First-principles data

Ziman's formula (on r2SCAN's electron-phonon coupling, with PBEsol's spin-orbit correction) run on trigonal Sc3IrAg2 [P-3m1], spin-orbit: if heavy finished: phonon-limited TCR at 300 K = 0.354 % per K